Simulation summary

1. bcc caesium, (110)-oriented surface: r2SCAN+rVV10 work function φ 2.10 eV; vs lab value: work function = 2.18 eV (bcc, single crystal, (110) face)
2. MgTaAs2 (P63/mmc, No. 194), (11-28)-oriented surface: DFT (r2SCAN) work function φ 4.42 eV
3. RhBiSb (P21/c, No. 14), (100)-oriented surface: r2SCAN+rVV10 work function φ 4.52 eV
4. E-phase TiNiSi, (201)-oriented surface, spin-unpolarized: DFT (r2SCAN) work function φ 4.18 eV
5. TbNiGa4 (Cmcm, No. 63), (112)-oriented surface, spin-unpolarized: DFT (r2SCAN) work function φ 4.22 eV
6. CoAl6 (Cmcm, No. 63), (112)-oriented surface, spin-unpolarized: DFT (r2SCAN) work function φ 4.14 eV
7. Mg2Zr3N5 (Immm, No. 71), (013)-oriented surface: DFT-PBEsol work function φ 2.35 eV
8. MoAlSi (I4mm, No. 107), (110)-oriented surface: DFT (r2SCAN) work function φ 4.13 eV
9. Pd8InB (R-3, No. 148), (2-1-13)-oriented surface: DFT (r2SCAN) work function φ 4.92 eV
10. Ti2V2AlC3 (P63/mmc, No. 194), (10-10)-oriented surface: DFT (r2SCAN) work function φ 4.30 eV
11. YNi4B (P6/mmm, No. 191), (11-22)-oriented surface, spin-unpolarized: DFT (r2SCAN) work function φ 3.99 eV
12. Ta2Ru4SnGe (P4/mmm, No. 123), (113)-oriented surface: DFT (r2SCAN) work function φ 4.21 eV
13. CuMgZnTe3 (P-1), (001) surface: r2SCAN+rVV10 work function φ 6.45 eV
14. TiPdSi (Pnma, No. 62), (101)-oriented surface: DFT (r2SCAN) work function φ 4.04 eV
15. ZrCo2Si2 (Pbcm, No. 57), (001)-oriented surface: DFT (r2SCAN) work function φ 4.31 eV
16. Ca2Hf9P12 (C2/m, No. 12), (13-3)-oriented surface: DFT (r2SCAN) work function φ 4.02 eV
17. Ac2SbAs (R-3m), (10-14) surface: r2SCAN+rVV10 work function φ 3.70 eV
18. Mn2Rh3Bi (P4/nmm, No. 129), (113)-oriented surface: DFT (r2SCAN) work function φ 4.39 eV
19. Nb10O23 (C2/m, No. 12), (101)-oriented surface: DFT (r2SCAN) work function φ 3.99 eV
20. VW (Fd-3m, No. 227), (110)-oriented surface: DFT (r2SCAN) work function φ 4.88 eV
21. TmAl2Ge2 (P-3m1, No. 164), (0001)-oriented surface: DFT (r2SCAN) work function φ 4.07 eV
22. Hf26N35 (C2/m), (001) surface: DFT (r2SCAN) work function φ 5.33 eV
23. Mo5Ga (P-3m1, No. 164), (10-12)-oriented surface: DFT (r2SCAN) work function φ 3.98 eV
24. CaRh3Ga2 (P6/mmm, No. 191), (21-31)-oriented surface: DFT-PBEsol work function φ 4.26 eV
25. monoclinic CoGe (C2/m), (31-1) surface, no spin: RPBE work function φ 4.43 eV
26. Li4Ir7As6 (Im-3m, No. 229), (211)-oriented surface: DFT (r2SCAN) work function φ 4.53 eV
27. YNiTl (Pmma, No. 51), (311)-oriented surface, spin-unpolarized: DFT (r2SCAN) work function φ 3.74 eV
28. Sc5Te8 (C2/m, No. 12), (11-1)-oriented surface: r2SCAN+rVV10 work function φ 5.47 eV
29. CaCu4Zn5In2 (P4/mbm, No. 127), (101)-oriented surface: DFT (r2SCAN) work function φ 4.04 eV
30. Ga3Zr8Si5Te8 (P-4m2), (001) surface: DFT-PBEsol work function φ 4.75 eV
31. W2NiRu (Pmmn, No. 59), (201)-oriented surface, spin-unpolarized: DFT (r2SCAN) work function φ 4.67 eV
32. Na4W11Si18 (P4/nmm, No. 129), (001)-oriented surface: r2SCAN+rVV10 work function φ 3.12 eV